First-principles data

monoclinic ZrO2 [P21/c], F on O's site next to Y on Zr's site, charge -1, spin 1/2, on the O site with 3 Zr at a mean 2.09 Å, about C1 symmetry, nucleus: Zr with 7 O at 2.05 to 2.29 Å, 5.71 Å from the atom with the most spin
functional: r2SCAN on HSE06 geometries
remark: hardly checked against measurements for such a metal; much of the isotropic part may be the PAW potential's error; the isotropic part is numerically unsure by about 3 MHz; the orbital term is left out, and may be large; the isotropic part lacks core polarization; in a test radical the isotropic part was over 25% off the all-electron value
⁹¹Zr isotropic hyperfine coupling constant: -5.38 MHz